Simulation summary

monoclinic Sr2H4SeS3 in Cm (ε_[001] = -1%, uniaxial) was studied in r²SCAN+D3(BJ), where its maximum distance from S to its first-shell neighbors equals 1.342 Å and its avg. transverse strain ε_T equals 0.357 %.
Within r²SCAN+D3(BJ), orthorhombic InSbS3 in Cmc21 (ε_[010] = -1.2%, uniaxial) is found to have a maximum distance from S to its first-shell neighbors of 2.987 Å and an avg. transverse strain ε_T of 0.118 %.
HgZnSTe in I212121 (+0.75% uniaxial strain along [001]) was studied in r²SCAN, where its maximum distance from S to its first-shell neighbors equals 2.616 Å and its avg. transverse strain ε_T equals -0.302 %.
Within HSE06+D3, orthorhombic S in Cmme (P = 4 GPa) is found to have a maximum distance from S to its first-shell neighbors of 1.853 Å and a ΔV/V of -21.66 %.